trigonal Nb4V2C3 (space group P31m, No. 157) was studied in GGA-PBEsol, where its formation energy equals -0.5 eV per atom. Within GGA-PBEsol, tetragonal Cs4TlCl5 (space group I4, No. 79) is found to have a formation energy of -1.8 eV per atom. orthorhombic Cu2MnZrSe4 (space group Fmm2, No. 42) was studied in PET-OMat-S+D3(BJ) (machine-learned potential), where its formation energy equals -0.5 eV per atom. Within PET-OMAD-S (machine-learned potential), orthorhombic MgPb2S3 (space group Immm, No. 71) is found to have a formation energy of -0.8 eV per atom. Within WC, hexacelsian (barium aluminum silicate) (space group P-3, No. 147) (remark: doubtful: it includes the strain energy of another functional's geometry) is found to have a formation energy of -3.0 eV per atom. Experimentally, BaAl2Si2O8 (phase not stated) has a formation enthalpy of -4222.1 kJ/mol, or -3.3661 eV/atom (298 K). Within SCAN, tetragonal Zr3Pd4P4 (space group I-42m, No. 121) (remark: doubtful: it includes the strain energy of another functional's geometry) is found to have a formation energy of -0.9 eV per atom. tetragonal HfTaV2Ge2 (space group P4mm, No. 99) was studied in WC (remark: doubtful: it includes the strain energy of another functional's geometry), where its formation energy equals -0.5 eV per atom. WMo2STe5 (space group Cm) was studied in BEEF-vdW, where its formation energy equals -0.3 eV per atom. trigonal Ga3Al3P2Sb4 (space group P3m1, No. 156) was studied in LAK (remark: doubtful: it includes the strain energy of another functional's geometry), where its formation energy equals -0.3 eV per atom. Within PBEsol+D3(BJ), rhombohedral NaMgBi (space group R-3m, No. 166) (remark: doubtful: it includes the strain energy of another functional's geometry) is found to have a formation energy of -0.4 eV per atom. Within r²SCAN+SOC, InGa5Sb4As2 (space group P1) (remark: doubtful: it includes the strain energy of another functional's geometry) is found to have a formation energy of -0.3 eV per atom. Within WC, LuWN3 (space group P21/m) (remark: doubtful: it includes the strain energy of another functional's geometry) is found to have a formation energy of -1.3 eV per atom. rhombohedral LaGe2 (lanthanum digermanide) (space group R-3m, No. 166) was studied in optPBE-vdW, where its formation energy equals -0.6 eV per atom. Within N12, CaAgAsO4 (space group Cmcm) is found to have a formation energy of -1.7 eV per atom. Within HSE, HfNb2Al (space group P4/mmm) is found to have a formation energy of -0.1 eV per atom. rhombohedral K4ZnBiSb (space group R3m, No. 160) was studied in r²SCAN+D3(BJ), where its formation energy equals -0.5 eV per atom. Within r²SCAN, trigonal RbZnGaBr6 (space group P312, No. 149) is found to have a formation energy of -1.3 eV per atom. grumiplucite (HgBi2S4) (space group C2/m) was studied in PET-OMat-S+D3(BJ) (machine-learned potential), where its formation energy equals -0.4 eV per atom. tetragonal Al2CTe (space group P-4m2, No. 115) was studied in LDA, where its formation energy equals -0.1 eV per atom. Within r²SCAN, monoclinic Cd3PI3 (space group Pm, No. 6) is found to have a formation energy of -0.6 eV per atom. tetragonal AuGaSe2 (space group I-42d, No. 122) was studied in r²SCAN+D3(BJ), where its formation energy equals -0.4 eV per atom. tetragonal BaCu2GaGe (space group I-4m2, No. 119) was studied in PET-MAD-S 1.6 (machine-learned potential), where its formation energy equals -0.2 eV per atom. monoclinic AlNbO4 (aluminum orthoniobate) (space group P2/c, No. 13) was studied in WC (remark: doubtful: it includes the strain energy of another functional's geometry), where its formation energy equals -3.1 eV per atom. cubic GaSbO4 (gallium antimonate) (space group F-43m, No. 216) was studied in MACE-MPA-0 (machine-learned potential), where its formation energy equals -1.4 eV per atom.